Computed values

Task: estimate the PBE+D3(BJ) result for β-divanadium pentoxide.
Answer: average interlayer spacing 7.270 Å

Q: What does r2SCAN+D3(BJ) give for ordered Sn0.75Ge0.25S2 (space group P2/m, no. 10)?
A: The average interlayer spacing is 5.934 Å.